Q: What does PBE give for hexagonal TaVN2 (P-6m2, hexagonal)?
A: The lowest zone-center optical phonon frequency (negative if imaginary) is 219.5 cm-1.

Task: estimate the GFN1-xTB (tight binding) result for orthorhombic Ga6NP5 (C222, orthorhombic).
Answer: lowest zone-center optical phonon frequency (negative if imaginary) 84.94 cm-1

Q: What does PBEsol give for a 2D sheet of ordered Mo0.5W0.5S2?
A: The lowest zone-center optical phonon frequency (negative if imaginary) is 144.6 cm-1.

Task: estimate the PBE result for hexagonal lead monotelluride (P63/mmc, hexagonal) (-4.5% biaxial strain in the (0001) plane).
Answer: lowest zone-center optical phonon frequency (negative if imaginary) -29.69 cm-1

Q: What does PET-OMat-S (machine-learned potential) give for trigonal Ca3SiS (P3m1, trigonal)?
A: The lowest zone-center optical phonon frequency (negative if imaginary) is 66.80 cm-1.

Task: estimate the SevenNet-0 (machine-learned potential) result for tetragonal CaAgOF (P4/nmm, tetragonal).
Answer: lowest zone-center optical phonon frequency (negative if imaginary) -170.4 cm-1

Q: What does PBEsol give for tetragonal Ba2F2ClI (P4mm, tetragonal) (+0.5% uniaxial strain along [110])?
A: The lowest zone-center optical phonon frequency (negative if imaginary) is 61.23 cm-1 and the average high-frequency dielectric constant is 3.360.

Q: What does MACE-MPA-0+D3(BJ) (machine-learned potential) give for Cu2CdSnO4 (C2/m)?
A: The lowest zone-center optical phonon frequency (negative if imaginary) is 70.45 cm-1.

Q: What does rigid-ion Morse (force field) give for cubic titanium orthosilicate (F-43m, cubic)?
A: The lowest zone-center optical phonon frequency (negative if imaginary) is 80.54 cm-1.

As measured, unstrained ZnCO3 (R-3c) has a refractive index of 1.7. As measured, unstrained ZnCO3 (smithsonite, R-3c) has a size of the birefringence of 0.23 (at 589 nm).
Q: What does PBEsol give for smithsonite (ZnCO3) (R-3c) (-2.4% uniaxial strain along [0001])?
A: The lowest zone-center optical phonon frequency (negative if imaginary) is 146.0 cm-1, the average high-frequency dielectric constant is 3.506, the polarization-averaged long-wavelength refractive index is 1.873 and the refractive index difference ne − no is -0.266.

Task: estimate the PBE+D3(BJ) result for rhombohedral ScSbSe2Te (R3m, rhombohedral).
Answer: lowest zone-center optical phonon frequency (negative if imaginary) 51.61 cm-1

Task: estimate the r2SCAN result for orthorhombic thallium(I) metavanadate (Pbcm, orthorhombic).
Answer: lowest zone-center optical phonon frequency (negative if imaginary) 25.14 cm-1

Q: What does PET-OMAD-S (machine-learned potential) give for 2H-gallium(III) antimonide?
A: The lowest zone-center optical phonon frequency (negative if imaginary) is 40.80 cm-1.

Q: What does MACE-MPA-0 (machine-learned potential) give for rhombohedral GaBP2 (R3m, rhombohedral)?
A: The lowest zone-center optical phonon frequency (negative if imaginary) is 118.4 cm-1.

Q: What does PBE+SOC give for Cd2SeTe (P-4m2) (-2.4% biaxial strain in the (001) plane)?
A: The lowest zone-center optical phonon frequency (negative if imaginary) is 33.46 cm-1.

Q: What does MACE-MPA-0 (machine-learned potential) give for rhombohedral BaHfN2 (R3m, rhombohedral)?
A: The lowest zone-center optical phonon frequency (negative if imaginary) is 61.48 cm-1.

Q: What does PBE give for hexagonal trilithium bismuthide (P63/mmc, hexagonal) (-2.4% uniaxial strain along [0001], other dimensions held)?
A: The lowest zone-center optical phonon frequency (negative if imaginary) is 37.07 cm-1.

Task: estimate the PBEsol result for cubic ordered Al0.25Ga0.75As (P-43m, cubic) (on the lattice of AlIn3As4) (remark: doubtful).
Answer: lowest zone-center optical phonon frequency (negative if imaginary) 80.87 cm-1

Task: estimate the Stillinger-Weber (force field) result for Cd5HgTe6 (P3m1).
Answer: lowest zone-center optical phonon frequency (negative if imaginary) 23.29 cm-1

Q: What does PET-MAD-S 1.6 (machine-learned potential) give for rhombohedral ordered Sn0.5Ge0.5Se (R-3m, rhombohedral)?
A: The lowest zone-center optical phonon frequency (negative if imaginary) is -77.10 cm-1.

Q: What does PBE+D3(BJ) give for trigonal ordered GaSe0.75S0.25 (P3m1, trigonal)?
A: The lowest zone-center optical phonon frequency (negative if imaginary) is 20.67 cm-1.

Q: What does PBE+D3(BJ) give for WMoO4 (P-6m2)?
A: The lowest zone-center optical phonon frequency (negative if imaginary) is 23.55 cm-1.

Q: What does SevenNet-l3i5+D3(BJ) (machine-learned potential) give for hexagonal WMoS2Se2 (P-6m2, hexagonal) (at 2 GPa)?
A: The lowest zone-center optical phonon frequency (negative if imaginary) is 23.98 cm-1.

Task: estimate the PBE result for Cs2O (R-3m) (+3% uniaxial strain along [1-100]).
Answer: lowest zone-center optical phonon frequency (negative if imaginary) 46.65 cm-1